Calculated properties

Task: estimate the r2SCAN disordered spins result for L10 FePt (P4/mmm) (transition: Curie).
Answer: Curie temperature T$_{C}$ in the mean-field approximation from the spin-disordered state 1289 K

Task: estimate the DFT (r2SCAN) result for MnSn$_{8}$Ge$_{15}$O$_{48}$ (No. 1).
Answer: volume 13.3 Å³/atom

Task: estimate the rev-vdW-DF2 result for RbSnF$_{3}$ (No. 148).
Answer: E$_{f}$ -2.60 eV per atom

Q: What does DFT (r2SCAN) give for delafossite AgScO$_{2}$(01$\bar{1}$2) (No. 166)?
A: The VBM depth below vacuum is 5.43 eV.

Task: estimate the a learned potential, in random cells that it relaxed and DFT didn't result for KSrTa$_{2}$O$_{6}$ (No. 123) (pair: K Sr).
Answer: E$_{ord}$ (MLIP energies, cells relaxed with the MLIP and not DFT) 4 meV/atom

Task: estimate the r2SCAN, against HSE06's band edges result for the $\mathrm{Bi_{Se}}$ defect in Al$_{4}$C$_{2}$SeS (No. 82).
Answer: donor level below the CBM 1.23 eV, acceptor level above the VBM 1.59 eV, depth of the defect's deepest level from the nearer band edge 1.06 eV, defect luminescence band maximum 1.27 eV and classical barrier for nonradiative carrier capture 1.24 eV

Task: estimate the DFT (r2SCAN) result for wurtz-stannite Cu$_{2}$HgSiSe$_{4}$.
Answer: volume 22.5 Å³/atom

Q: What does DFT (r2SCAN) give for Mg$_{3}$Ag$_{2}$(001) (No. 139)?
A: The surface formation energy is 0.78 J m-2.

Task: estimate the DFT (r2SCAN) result for Cs$_{2}$UO$_{4}$ (No. 139).
Answer: bulk elastic modulus 47 GPa

Task: estimate the DFT (r2SCAN) result for Zr$_{2}$TcTl(110) (No. 225).
Answer: workfunction 4.23 eV

Task: estimate the r2SCAN+U result for orthorhombic SmCrO$_{3}$(121).
Answer: energy change upon NH$_{3}$ adsorption on a metal or metalloid ion -1.44 eV

Q: What does DFT (r2SCAN) give for Sb$_{3}$Te$_{2}$(01$\bar{1}$5) (No. 166)?
A: The workfunction is 4.65 eV.

Q: What does DFT (r2SCAN) give for Cu2GaAlS4 (I-4)?
A: The bulk elastic modulus is 87 GPa.

Task: estimate the DFT (r2SCAN) result for CuBe2GaTe4 (I-42m).
Answer: volume 24.9 Å³/atom

Q: What does r2SCAN+rVV10 give for bixbyite In2O3 (Ia-3) (no spin)?
A: The E$_{f}$ is -1.91 eV per atom.
Measurements on In2O3 (C-M2O3 type, Ia-3) find a formation enthalpy of -926 kJ/mol (298 K).

Q: What does DFT (r2SCAN) give for MgNiIn$_{4}$ (No. 63)?
A: The E$_{f}$ is -0.10 eV per atom.

Q: What does G0W0 from r2SCAN, before the exciton give for Ti$_{2}$SnO$_{6}$ (No. 162)?
A: The computed G₀W₀ quasiparticle gap (excitonic effects neglected) is 3.62 eV.

Q: What does DFT (r2SCAN) give for ZrNiGe(101) (No. 62) (spin-paired calculation)?
A: The surface formation energy is 1.88 J m-2.

Task: estimate the DFT (r2SCAN) result for YOs$_{2}$Si$_{2}$ (No. 139).
Answer: shear modulus of elasticity 93 GPa and Young's modulus of elasticity 236 GPa

Q: What does DFT (r2SCAN) give for Hf$_{4}$NbC$_{4}$ (No. 87)?
A: The net magnetization is 0.00 Bohr magnetons per atom.

Q: What does RPBE give for Ta$_{4}$Nb$_{4}$Ru(110) (No. 139)?
A: The O adsorption energy (RPBE) is -2.36 eV.

Task: estimate the the study of adsorption in HSE06 (starting from r2SCAN+rVV10's structures) result for InSbSe$_{3}$(010) (No. 36) (remark: at this coverage).
Answer: HSE06 adsorption energy of H 1.29 eV

Q: What does the study of adsorption in HSE06 (starting from r2SCAN's structures) give for MgPd$_{6}$Sn(201) (No. 123)?
A: The HSE06 adsorption energy of C is 2.737 eV, the ΔE$_{ads}$(CH$_{3}$) at the HSE06 level is 0.91 eV and the HSE06 adsorption energy of C relative to that of CH$_{3}$ is 1.82 eV.

Q: What does DFT (r2SCAN) give for C14 NbMn$_{2}$?
A: The particle elongation (Gibbs–Wulff construction) is 1.12, the equilibrium morphology flatness is 1, the fractional area of the dominant set of symmetry-equivalent faces on the Wulff polyhedron is 40 %, the mean specific surface energy of the Wulff polyhedron is 2.312 J m-2, the formation energy E$_{f}$ of 5 nm NPs is 0.206 eV per atom and the sphericity of the Wulff shape is 0.97.